First-principles data

At the HISS level, an O vacancy near the interface of Al2O3 on As-terminated GaAs(001) (4.7 Å into the amorphous Al2O3 from interface 1, the upper As-terminated (001) face of GaAs against Al2O3, at a site bonded to 2 Al) (remark: one site in one model; one charge is only metastable; a lower structure may be missing; the same calculation in HSE06 missed its lab check) shows an E_t − E_v (+2/+1), GaAs of -0.09 eV and an E_t − E_v (+2/0), GaAs of -0.44 eV.

At the r2SCAN level, the Si-Ge pair (SiY–GeY) in cubic Y2O3 (space group Ia-3) (charge 0, C1 symmetry, local vibrational mode: the 2nd highest of 4, mainly a stretch of O-Si) shows a fractional contribution to the kinetic energy of the mode from one oxygen atom located 1.68 Å from the defect silicon of 0.63, a mode kinetic energy fraction on the defect Si of 0.31 and an angle of the mode eigenvector to a ⟨111⟩ axis at the defect's silicon atom of 5 °.

According to r2SCAN, an O atom (bonded to 1 In and 2 Ga; 3.92 Å from the defect) at interstitial H (charge +1; as a hydroxyl; nearest metals In at 2.4 Å, In at 2.4 Å, In at 3.0 Å, Ga at 3.1 Å and Ga at 3.1 Å) in a-In-Ga-O (cation ratio In:Ga = 2:1) (remark: not checked against measurements; a learned potential made the glass; without the cell's charged background, about 0.2 eV higher per unit of positive charge; with the core hole its sign may differ) has an initial-state chemical shift of the O 1s binding energy from its mean in the defect-free film of 0.15 eV and an initial-state O 1s core-level binding energy shift relative to the same atom in the defect-free structure of 0.28 eV.

At the r²SCAN+rVV10//rev-vdW-DF2 level, NH3 on ruthenium(10-15) with a Me-amd precoverage of 2.4 per nm² (1.69 nm² cell, Me-amd: N,N'-dimethylacetamidinate) (remark: the same calculation in rev-vdW-DF2 missed its lab check on clean surfaces; the clean surface's cell may differ in width) shows a change in E_ads with respect to the pristine surface (positive = less strongly bound) of 0.45 eV.

At the PBEsol on rescaled r²SCAN geometries level, Ar in an interstitial position (Ar_{i}) in Ni2Si (space group Pnma) (preferred site, Ar(g) reference state) (remark: not checked against measurements; the whole cell distorts with the interstitial, so it may depend much on the cell's size; the small cell strains the interstitial, raising its energy) shows a heat of solution without zero-point correction of 10.84 eV and a ΔE_sol (with r2SCAN ZPE correction) of 10.88 eV.

At the r2SCAN level, the Y-C pair (YHf–CO) in monoclinic HfO2 (space group P2_1/c) (lowest-energy configuration for each charge state) (remark: the supercell may bias an open shell's anisotropy; not checked against measurements) shows a lowest eigenvalue of the elastic dipole tensor in charge state 0 (positive for lattice expansion) of 6.4 eV, an intermediate eigenvalue of the elastic dipole tensor in charge state 0 (positive for lattice expansion) of 13.5 eV and a highest principal component of the elastic dipole tensor, P_max (charge state 0, positive for expansion of the host) of 20.9 eV.

At the r²SCAN on r²SCAN+rVV10 geometries level, reacted Mo(CO)6 (split into C6MoO5 (on Si and Ti) and O (on Si and Ti)) on TiSi2(001) (Strukturbericht C54, clean surface) (coverage 0.64 × 10¹⁴ cm⁻²) (remark: the thin slab distorts; the surface is metastable, as it has a lower form; other products may be lower) shows a work function of the adsorbate-covered surface of 4.52 eV.

At the HSE06 level, the H-Ge pair (H_{i}–Ge_{Si}) in α-quartz SiO2 (μ_tot(q = 0) = 1 μB, μ_tot(q = -1) = 0 μB) (remark: it has rearranged away from the named sites; one charge is never the lowest (negative U); such barriers missed their lab check, and real ones can be far lower) shows a classical electron-capture energy barrier from the crossing of the configuration-coordinate curves, initial charge 0 of 0.69 eV, a Marcus barrier for conduction-band electron capture by the 0 charge state of 0.36 eV and a nonradiative hole capture barrier in the Marcus approximation, charge state -1 before capture of 1.16 eV.

According to r²SCAN with a full core hole, an O atom (neighbours Zn at 1.95 Å (which has 4 O), Zn at 1.96 Å (5 O), In at 2.21 Å (6 O), In at 2.28 Å (6 O)) in amorphous InGaZnO4 of low density (5.53 g/cm³) (defect-free, quenched sample 8, 1 eV broadening, energy scale calibrated to ZnO's measured peak) (remark: such values missed their lab check; a learned potential made the glass) has a rising-edge energy at 0.25 Mb in the O K-edge absorption spectrum of 531.96 eV, an E_centroid (O K-edge XAS, 528–548 eV) of 538.50 eV, a location of the 1st of 2 maxima in the O K-edge absorption cross-section of 534.2 eV and a photon energy of O K-edge absorption peak 2 of 2 of 538.7 eV.

At the PBEsol on rescaled r²SCAN geometries level, one additional F atom incorporated in an amorphous WN matrix (mean over sampled cells, zero-point vibrations neglected) (remark: not checked against measurements; a cell of the glass isn't fully settled; the settled glass's own saddles weren't calculated, which makes the barrier unsure; for H in metallic glasses such barriers are mostly above the measured ones; a learned potential made the glass) shows an activation energy of permeability (per atom, from F2 gas) of 0.20 eV.

At the RPBE on r²SCAN geometries level, Pd diffusion by exchange with a vacancy in TaN (space group P-62m) (substitutional on the Ta site, paired with V_Ta) (remark: the same calculation in r2SCAN missed its lab check; may not be converged with the cell's size) shows an activation energy of diffusion at a fixed vacancy concentration of 3.48 eV.

According to G0W0@ωB97X-D3(BJ)//ωB97X-D3(BJ), gaseous LuMe (name: methyllutetium) (remark: not checked against measurements) has an IE of occupied level 1, numbered from the top with degenerate levels merged of 6.4 eV, an IE of occupied level 2, numbered from the top with degenerate levels merged of 9.6 eV, an IE of occupied level 3, numbered from the top with degenerate levels merged of 13.3 eV, an IE of occupied level 4, numbered from the top with degenerate levels merged of 16.5 eV, an IE of occupied level 5, numbered from the top with degenerate levels merged of 16.8 eV and an IE of occupied level 6, numbered from the top with degenerate levels merged of 21.1 eV.

According to HSE06 on r²SCAN geometries, Li_i at the Lomer dislocation in Ge (space group Fd-3m) (Burgers vector 1/2⟨110⟩, line along ⟨110⟩, glide plane (001), core structure: 5/7 ring, one defect per 16.1 Å of line) (remark: the same calculation in r2SCAN missed its lab check in Si; an electronic state is unsure; the crystal between the cell's cores is strongly sheared) has a defect–dislocation binding energy for q = +1, positive for attraction of 0.29 eV.

At the HSE06 level, an Au-on-Ga substitution (AuGa) in zinc blende GaAs (charge +1, spin 3/2, about C3v symmetry, nucleus: As with 4 Ga at 2.45 to 2.46 Å, 6.19 Å from the atom with the most spin, mean of 6 alike) (remark: the ground state is unsure) shows a ⁷⁵As NQCC of 14.0 MHz, a η_Q of 0.53, an atomic spin population (Voronoi partitioning) of 0.045 electrons, an atomic s spin population ρ_s (PAW sphere) of 0.001 electrons and a l = 1 component of the spin population in the atom's PAW sphere of 0.027 electrons.

At the r²SCAN with semicore states level, an O atom (bonded to 4 In at 2.14 to 2.29 Å) (the higher in coupling of 2 such) in In2O3 with an amorphous structure (non-defective cell, melt-quench realization 5) (remark: such values missed their lab check; a learned potential made the glass) shows a C_Q(¹⁷O) of 2.07 MHz.

According to r²SCAN ΔSCF on r²SCAN+rVV10 geometries, a C atom (bonded to 2 F and C, and to O of the surface) of intact adsorbed hexafluorobutadiene on bare m-ZrO2(-111) surface (coverage 0.75 × 10¹⁴ cm⁻²) (remark: its lab check passed, but had no case like this; at best metastable, as a reacted form is lower) has a C 1s binding energy (referenced to the vacuum level of the adsorbate-free surface, calibrated to one measured line) of 295.87 eV.